Sr2MnMoO6 [P21/c] | r²SCAN+U+rVV10 | net magnetic moment μ 0.0 μB per atom
RbCr2RuO8 [C2/m] | r2SCAN | highest magnetic moment on any atom 0.67 Bohr magnetons | μ_0M 0.00 T | energy of the lowest non-ferromagnetic order relative to the ferromagnetic state -2 meV per magnetic atom
K-natrolite (K₂Al₂Si₃O₁₀·2H₂O) | r²SCAN+rVV10 | E_form -2.5 eV atom⁻¹
Li₃Al₂H₈(BH₄) [#5] | r2SCAN | mean atomic volume 11 A^3/atom
Cu₃Ni₂Au₂O₈ [#2] | r²SCAN+U | computed lowest direct bandgap 0.29 eV
Eu₂PO₃N [#36] | r²SCAN+rVV10 | mean atomic volume 15 A^3/atom
Tl₂CuCoCl₆ [#36] | r²SCAN+U+rVV10 | mean atomic volume 23 A^3/atom
RbMnTaS₄ [#40] | a test of r²SCAN+rVV10's magnetic order (no splitting calculated) | HSE06 mean altermagnetic band splitting 0.000 eV
FeAl₃O₆ [#167] | r²SCAN+U | volumetric mass density 4.32 g cm⁻³
MgBeO2 [I-42d] | r2SCAN | shear modulus G 76 GPa | Young's modulus 197 GPa
ThTc₂Ru₂B₄ [#77] | r2SCAN | mean atomic volume 13 A^3/atom
alpha-hexacelsian (BaAl₂Si₂O₈) | HSE06 | computed band-gap energy 6.7 eV
AgYTe₂ [#160] | r²SCAN+D3 | E_form -1.1 eV atom⁻¹
Zr₃B₄Cl₂ [#164] | PBE | net magnetic moment μ 0.0 μB per atom
Mn3Co3SiP2 [P-6] | PBE | net magnetic moment μ 1.1 μB per atom
TaO₂Cl₂ [#2] | r²SCAN+rVV10 | volumetric mass density 5.17 g cm⁻³ | decomposition energy (negative if stable) 19 meV atom⁻¹ | atomisation energy per atom 5.51 eV atom⁻¹
K₉Rh₂O₉ [#1] | r2SCAN | mean atomic volume 19 A^3/atom
Au₂V₂F₁₅ [#2] | r²SCAN+U | volumetric mass density 4.67 g cm⁻³ | decomposition energy (negative if stable) 44 meV atom⁻¹
Li₉Fe₅O₁₄ [#1] | r²SCAN+U | E_form -1.9 eV atom⁻¹
L11 CoPt | PBE | highest magnetic moment on any atom 1.94 Bohr magnetons | μ_0M 0.92 T | absolute spin polarisation at the Fermi level 63 % | energy of the lowest non-ferromagnetic order relative to the ferromagnetic state 96 meV per magnetic atom [experiment: CoPt (CuAuI type, P4/mmm): ordered moment 1.6 μB (for Co, ordered); CoPt (L1_0, P4/mmm): saturation magnetisation 1.01 T]
KCaRu₄As₄ [#123] | r2SCAN | volumetric mass density 6.54 g cm⁻³ | decomposition energy (negative if stable) -9 meV atom⁻¹ | atomisation energy per atom 4.58 eV atom⁻¹ | total density of states (TDOS) at E_F 0.38 per eV per atom
Ba2LaCuSe4 [Cmc21] | HSE06 | computed lowest direct bandgap 2.00 eV
Cs2Cd3Te4 [Ibam] | HSE06 | computed lowest direct bandgap 2.45 eV [experiment: band gap 2.45 eV (direct)]
witherite (BaCO₃) [#62] | r2SCAN | E_form -2.5 eV atom⁻¹ [experiment: formation enthalpy -1202 kJ/mol (witherite, 298 K)]